Calculated properties

Within r²SCAN, monoclinic AlIrZr2 in P2_1/m is found to have an elastic modulus c46 of -7.1 GPa. Within r2SCAN+rVV10, monoclinic C3H9ClN2O2 in P2_1 is found to have an elastic modulus c46 of 1.4 GPa. Within r2SCAN+U, monoclinic MnNi3O16P4 in Pm is found to have an elastic modulus c11 of 160 GPa, an elastic modulus c12 of 18.3 GPa, an elastic modulus c13 of 47.0 GPa, an elastic modulus c22 of 171 GPa, an elastic modulus c23 of 19.9 GPa and an elastic modulus c33 of 166 GPa. Within r²SCAN, cubic CuRhScY in F-43m is found to have an elastic modulus c11 of 156 GPa, an elastic modulus c12 of 79.9 GPa and an elastic modulus c44 of 29.4 GPa. Within r²SCAN, LiMgPdSn-type CoFeSiV is found to have an elastic modulus c11 of 339 GPa, an elastic modulus c12 of 193 GPa and an elastic modulus c44 of 153 GPa. monoclinic La4Mg3Rh2 in P2/m was studied in r²SCAN, where its elastic modulus c44 equals 26.1 GPa, its elastic modulus c55 equals 24.4 GPa, its elastic modulus c66 equals 23.6 GPa, its elastic modulus c15 equals 3.6 GPa, its elastic modulus c25 equals 2.1 GPa and its elastic modulus c35 equals 2.2 GPa. Within r²SCAN, trigonal Na3O5Re in P3_121 is found to have an elastic modulus c11 of 87.1 GPa, an elastic modulus c12 of 35.2 GPa, an elastic modulus c13 of 33.4 GPa, an elastic modulus c33 of 76.5 GPa, an elastic modulus c44 of 22.2 GPa and an elastic modulus c14 of 4.1 GPa. hexagonal Hf4N2SZn in P-6m2 was studied in r²SCAN, where its elastic modulus c11 equals 307 GPa, its elastic modulus c12 equals 110 GPa, its elastic modulus c13 equals 110 GPa, its elastic modulus c33 equals 281 GPa and its elastic modulus c44 equals 125 GPa.